hexagonal ScIr3B4 (10-10) surface (P63/m), outermost layer Ir, subsurface B; DFT (r2SCAN); work function Φ 5.07 eV
Ba14Cu2In4N7 (P2/m), (001) surface, ending in 2 Ba over N; r2SCAN+rVV10; work function Φ 2.62 eV
CaIn (I4/mmm), (001) surface, ending in 2 Ca over Ca; DFT (r2SCAN); work function Φ 2.78 eV
hexagonal Ba2IrO6 (0001) surface (P63mc), outermost layer Ba, subsurface 3 O; DFT (r2SCAN); work function Φ 4.61 eV
Fe3PtN (Pm-3m), (100) surface, ending in FePt over Fe2N; DFT (r2SCAN); work function Φ 4.82 eV
orthorhombic Sr2Pd2Al (0 1 0) surface (Fdd2), outermost layer half a layer of Al, subsurface Sr; DFT (r2SCAN); work function Φ 2.70 eV
B2 TiFe (1 0 0) surface, outermost layer Ti, subsurface Fe; DFT (r2SCAN); work function Φ 4.27 eV
hexagonal LaMgGa (0001) surface (P-62m), outermost layer La3Ga, subsurface Mg3Ga2; DFT (r2SCAN); work function Φ 2.86 eV
SrSb2 (P21/m), (10-2) surface, ending in Sb over SrSb; r2SCAN+rVV10; work function Φ 3.44 eV
antiperovskite Mn3NiN (1 0 0) surface, outermost layer MnNi, subsurface Mn2N; DFT (r2SCAN); work function Φ 4.33 eV
orthorhombic YScNi2Al (0 0 1) surface (Imm2), outermost layer Sc, subsurface Ni2Al; DFT (r2SCAN); work function Φ 2.62 eV
MnNb2Se4 (C2/m), (20-1) surface, ending in Se over Se and Nb; DFT (r2SCAN); work function Φ 4.85 eV
NiAs-type PtBi (P63/mmc), (0001) surface, ending in Bi over Pt; DFT (r2SCAN); work function Φ 4.06 eV
enargite Cu3AsS4 (1 0 0) surface, outermost layer CuAsS2, subsurface Cu2S2; DFT (r2SCAN); work function Φ 5.61 eV
Ba3ZnAl4 (Pmmn), (100) surface, ending in Al over Ba3ZnAl2; DFT (r2SCAN); work function Φ 2.82 eV
TaCoP (Pnma), (100) surface, ending in Ta over Ta; DFT (r2SCAN); work function Φ 4.24 eV